Simulation summary

crystal & symmetry & case & functional & result \\
\hline
CaGe2O5 & No. 2 & (100) plane strained biaxially by -1% & PET-OMat-S (machine-learned potential) & strain energy E_s 1.972 meV/atom; average in-plane stress (tensile positive) -2.694 GPa \\
wurtzite BeSe & P63mc & +3% shear strain between [1-100] and [11-20] & GFN1-xTB (tight binding) & strain energy E_s 3.327 meV/atom; shearing stress 2.086 GPa \\
MgZn4Se2Te3 & No. 160 & uniaxial strain ε = -2% along [1-100] & SevenNet-l3i5 (machine-learned potential) & strain energy E_s 1.788 meV/atom; uniaxial stress (+ tensile, − compressive) -0.990 GPa \\
In3GaS3Se3 & R3 & -1% biaxial strain in the (0001) plane & r2SCAN meta-GGA & strain energy E_s 2.191 meV/atom; average in-plane stress (tensile positive) -1.546 GPa \\
Sr2SnO4 & No. 64 & ε_biax = -3% in the (100) plane, all other strains zero & mBEEF & strain energy E_s 29.01 meV/atom; average in-plane stress (tensile positive) -10.52 GPa \\
YHOSe & No. 11 & ε_biax = -4.5% in the (001) plane, all other strains zero & OFR2 & strain energy E_s 41.96 meV/atom; average in-plane stress (tensile positive) -9.842 GPa \\
chalcopyrite ZnSnP2 & I-42d & +1.6% biaxial strain in the (100) plane & r2SCAN meta-GGA & strain energy E_s 4.021 meV/atom; average in-plane stress (tensile positive) 1.746 GPa \\
Cu2ZnSnSe3Te & No. 8 & ε_biax = +2.4% in the (001) plane, all other strains zero & HSE06 hybrid DFT & strain energy E_s 10.38 meV/atom; average in-plane stress (tensile positive) 2.654 GPa \\
hexagonal-diamond Ge & P63/mmc & -2% uniaxial strain along [1-100] & vdW-DF3-opt2 & strain energy E_s 3.517 meV/atom; uniaxial stress (+ tensile, − compressive) -2.442 GPa \\
InGaBP3 & P63mc & -3% biaxial strain in the (0001) plane & DFT (PBEsol) & strain energy E_s 18.16 meV/atom; average in-plane stress (tensile positive) -5.346 GPa \\
wolframite-type ScNbO4 & - & ε_biax = +3% in the (001) plane, all other strains zero & CHGNet 0.3.0 (machine-learned potential) & strain energy E_s 20.39 meV/atom; average in-plane stress (tensile positive) 8.472 GPa \\
MgZnO2 & P4/mmm & -0.5% uniaxial strain along [110] & DFT (PBEsol) & strain energy E_s 0.196 meV/atom; uniaxial stress (+ tensile, − compressive) -1.015 GPa \\